DFT results

Task: estimate the r²SCAN+rVV10 result for the reaction Al(CH3)2* → AlCH3* + CH3* (decomposition of an adsorbed fragment; the group's CH3 moves to a surface Si atom that is three or more bonds from its site, and its Al atom bonds to a surface Si atom that is two bonds from its site) at the two atoms of one dimer (Si-Al(CH3)2 and Si-CH3) on otherwise adsorbate-free Si(001)-(2×1) (2.36 nm² cell) (remark: the surface rearranged as it relaxed).
Answer: transition-state interatomic distance of the C–Si bond made in the reaction 2.33 angstrom, transition-state interatomic distance of the Al–Si bond made in the reaction 3.97 angstrom, R(Al-C) in the transition-state geometry, bond broken 2.11 angstrom and lower bound on ν_imag at the transition state 244 1/cm